compound, symmetry, system, theory, remark, result
reaction CH3OH* → CH3* + OH* on Ru(10-15) precovered with 1.8 (Cp) per nm², -, 1.69 nm² cell, RPBE//rev-vdW-DF2, not checked against measurements, reaction energy (each species adsorbed separately) -1.29 eV
ZnF2(110), -, "ligand transfer F* + SiHCl(CH3)2 → H* + SiFCl(CH3)2, which hands H to a top Zn atom (originally bonded to 5 F), 1.65 nm² cell", rev-vdW-DF2//r2SCAN+rVV10, r2SCAN+rVV10 missed its lab check on barriers; a lower path may exist; the barrier may be largely the molecule's release from another site, activation barrier (from the adsorbed state) 1.26 eV; transition-state energy (relative to the separated reactants) 0.31 eV; reverse barrier (from the adsorbed products) 1.44 eV
a C vacancy near the interface of SiO2 on the polar faces of 4H-SiC (model 3), -, "6.4 Å into the 4H-SiC from interface 1, the Si face, (0001), of 4H-SiC against SiO2, at a site bonded to 4 Si", HISS, one site in one model; the same calculation in HSE06 missed its lab check, transition level above valence band of 4H-SiC (+2/+1) 1.86 eV; transition level above valence band of 4H-SiC (+1/0) 1.97 eV; transition level above valence band of 4H-SiC (0/-1) 3.11 eV; transition level above valence band of 4H-SiC (-1/-2) 3.30 eV
S on Si's site with added H near the interface of HfO2/SiO2 on Si0.75Ge0.25(001) strained to Si, -, "2.5 Å into the Si0.75Ge0.25 from interface 1, the upper (001) face of Si0.75Ge0.25 against SiO2", r²SCAN, one site in one model; includes a wider rearrangement of the stack; not checked against measurements, passivation reaction energy (negative if exothermic) exchanging atoms with H2 molecules (Fermi level at mid-gap of Si0.75Ge0.25) -0.47 eV
β-Si3N4(0001) with surface densities of 6.0 nm⁻² for NH2 and 6.0 nm⁻² for NH, -, "band of the Si-N stretch of NH2 bonded to Hf and Si (the lower in wavenumber of 2 such; 2 modes per cell) at the reacting site before the step N-HfCl2(NH2)* + NH3 → N-HfCl(NH2)2* + HCl (earlier: HfCl4 binds at N-H and loses Cl as HCl, then NH3 replaces the grafted group's Cl with NH2, releasing HCl), 1.5 nm² cell", PBEsol, "not checked against measurements; less sure, as it couples to atoms that were held; rough, from few k-points", "infrared intensity (per cell, summed over both in-plane directions) 270 km/mol"
HfO4Zr, "Pc, no. 7", "Al incorporated on the Hf sublattice neighboring W incorporated on the Hf sublattice, polar orthorhombic phase, Hf and Zr in alternate (001) planes, charge +1, atom: W with 7 O at 1.84 to 2.24 Å, part of the defect", PBEsol ΔSCF on r2SCAN geometries, "such values missed their lab check, which had only other elements", core-level W 4f binding-energy shift (relative to W on Hf's site at charge +2) -0.30 eV
HI adsorbed on Rh(111) precovered with 9.9 CO per nm², -, 1.01 nm² cell, RPBE//rev-vdW-DF2, "the same calculation in rev-vdW-DF2 missed its lab check on clean surfaces; the layer rearranges into a higher form than its reference, and a lower one may exist", adsorption energy (negative if bound) 0.80 eV
amorphous In2O3 (a-In2O3), -, "In atom (with a share of the trapped electrons; neighbours O at 2.09, 2.12, 2.27 and 2.38 Å; nearest metal In at 3.05 Å; 1.94 Å from the defect) at an O vacancy holding one H (charge -1; as H on metal; the missing O was bonded to 4 In; nearest metals In at 1.9 Å, In at 2.2 Å, In at 2.4 Å, In at 2.4 Å and In at 3.4 Å)", r2SCAN ΔSCF, "not checked against measurements; a learned potential made the glass; it may ionize in a larger cell; metals trap two of the electrons, and in HSE06 such forms are almost never as stable as charge +1; includes a lasting rearrangement of the glass; without the cell's charged background, about 0.2 eV higher per unit of positive charge", core-level In 3d binding-energy shift (relative to its element's mean in the defect-free film) -0.73 eV